binary-encounter-Bethe (BEB) theory on Hartree-Fock orbitals with an ωB97M-V threshold gives gaseous FeBr2(CO)4 (name: dibromotetracarbonyliron) (remark: not checked against measurements; Hartree-Fock's electronic state may differ from DFT's) a total ionization cross section at an incident electron energy of 10 eV of 0.744 Å², a total ionization cross section at an incident electron energy of 12 eV of 2.40 Å², a total ionization cross section at an incident electron energy of 15 eV of 5.05 Å², a total ionization cross section at an incident electron energy of 20 eV of 8.61 Å², a total ionization cross section at an incident electron energy of 30 eV of 14.7 Å² and a total ionization cross section at an incident electron energy of 50 eV of 20.0 Å².
HSE06 on r2SCAN+rVV10 geometries gives antipolar orthorhombic (Pbca) HfO2 with Sn on 3.12% of the cation sites and uncompensated vacancies on 1.56% of the O sites (stress-free, one quasi-random Hf31SnO63 cell) (remark: not checked against measurements) an energy referenced to the polar Pca21 structure of -7.1 meV per formula unit.
HSE06 gives a Ge dangling bond (backed by two Si and one Ge) near the interface of SiO2 on relaxed Si0.25Ge0.75(001) (0.9 Å into the Si0.25Ge0.75 from interface 1, total charge 0, reaction: Ge• + H2 → Ge-H + H) (remark: one path at one site in one model; the released atom ends up bonded, not free; this method missed its lab check) an energy of the initial state with respect to the neutral dangling bond plus free H2 of 0.05 eV, a transition-state energy relative to the isolated neutral dangling bond and gas-phase H2 of 0.80 eV and a ΔE of reaction, isolated reactants to isolated products of 1.28 eV.
rev-vdW-DF2 predicts that the formation of Al(N(CH3)2)I* and I* from Al(N(CH3)2)I2* on the Al3Ti(110) surface terminated by aluminum (remark: this method puts whole depositions too far uphill) has a ΔE_rxn (species adsorbed separately) of 0.03 eV.
scalar-relativistic r2SCAN predicts that an isolated neutral Zr–Re atom pair (lowest electronic state found, classical scattering, repulsive part of the potential, Re projectile on a stationary Zr target, lab-frame energy) (remark: not checked against measurements) has an elastic stopping cross section at 304 eV of 631 eV Å², an elastic stopping cross section at 912 eV of 1290 eV Å², an elastic stopping cross section at 3041 eV of 2550 eV Å² and an elastic stopping cross section at 9124 eV of 4260 eV Å².
rev-vdW-DF2//r2SCAN+rVV10 gives the reaction H* + H* → H2(g) (recombinative desorption) at neighbouring atoms of two dimers in one row (Si-H and Si-H) on H-covered Si0.75Ge0.25(001)-(2×1) under −1.0% epitaxial strain, commensurate with Si (periodic surface cell, 2.36 nm²) (remark: not checked against measurements; one random arrangement of the alloy) an energy of reaction to the separated products of 2.27 eV, a reaction energy ΔE before by-product desorption, products adsorbed of 2.19 eV and an E_des of the gaseous product of 0.08 eV.
r2SCAN+rVV10//rev-vdW-DF2 gives MoO2Br2* dissociation to MoO2Br* + Br* on O/Mo(110) with 10.7 O atoms/nm² (cell cross-section 1.12 nm^2) (remark: the same calculation in rev-vdW-DF2 missed its lab check on clean surfaces' barriers; the layer rearranges into a higher form than its reference, and a lower one may exist; it may split as it lands; the layer has a lower arrangement that the search missed; the barrier may be too high, as the path starts above the reactants' lowest state) an activation energy from the adsorbed reactant of 0.66 eV.
r2SCAN+rVV10 predicts that one CH4 molecule in SiOCN (amorphous, 11 at% H, model formula Si40O40N18C10H14) (transition structure at the bottleneck site of one cell, centred 1.74 Å from the nearest atom of the original gas-free glass, encircled by 9 Si, 6 N and 3 O ring atoms, nearest contact hydrogen to hydrogen at 1.84 Å) (remark: the glass is a bond-switching model) has a harmonic vibrational frequency of the guest's 13th highest mode with the glass atoms frozen of 290 1/cm and a harmonic vibrational frequency of the guest's 14th highest mode with the glass atoms frozen of 150 1/cm.